According to r²SCAN, Al₂Pd₆P [P6̄2m] has an aluminum electric field gradient (V_zz) of 1.99 ×10²¹ V/m², a η of the EFG at Al of 0.00, an Al quadrupolar coupling magnitude of 7.06 MHz, an Al NQR frequency ν_NQR (highest line) of 2.12 MHz, a phosphorus electric field gradient (V_zz) of -0.50 ×10²¹ V/m² and a η of the EFG at P of 0.00.

At the r2SCAN+rVV10 shifted to the HSE06 gap level, SrCl6F2 [P-1] shows a direct absorption edge (α = 1 μm⁻¹) of 3.06 eV, a computed blueshift of the absorption onset from the bandgap of 0.03 eV, a direct absorption edge (α = 10 μm⁻¹) of 3.06 eV, an optical absorption coefficient for vertical transitions at a wavelength of 589 nm of 0.00 per μm and an ideal PCE at 0.5 μm absorber thickness (direct transitions only) of 3.9 %.

At the r²SCAN level, HfCu₂TeSeS [C2/m] shows a m_e* of 0.82 m_e.

At the r²SCAN level, Pt₃Ba [R3̄m] shows a Ba 5d contribution to N(E_F) in states per eV per Ba atom of 0.13 and a Pt 5d contribution to N(E_F) in states per eV per Pt atom of 0.53.

At the r²SCAN level, Zn₆AgPt₅ [Cmmm] shows a N(E_F) including spin-orbit coupling of 0.22 per eV per atom.

According to HSE, cubic potassium calcium fluoride has a computed smallest direct band-gap energy E_g,dir of 8.54 eV and a computed band gap with SOC of 8.36 eV. In experiments on KCaF3 (Pnma), the band gap is 10.86 eV.

According to r2SCAN+rVV10, La4P3F [Cmmm] (remark: metallic, and in good metals electrons carry most of the heat) has a Pugh ratio (K/G) of 1.75, a longitudinal elastic wave velocity (v_l) of 4.79 km/s, a shear sound velocity of 2.73 km/s, a mean sound speed of 3.03 km/s, a Debye temperature of 307 K and a κ_ph,min of 0.66 W/(m·K).

According to r2SCAN+rVV10, C₁₂H₉BrCl₃NO [P1̄] has a mean atoms-in-molecules (AIM) basin volume for C of 9.9 Å3, a mean atoms-in-molecules (AIM) basin volume for H of 5.4 Å3, a mean atoms-in-molecules (AIM) basin volume for O of 16.2 Å3, a mean atoms-in-molecules (AIM) basin volume for N of 15.2 Å3, a mean atoms-in-molecules (AIM) basin volume for Br of 37.2 Å3 and a mean atoms-in-molecules (AIM) basin volume for Cl of 29.3 Å3.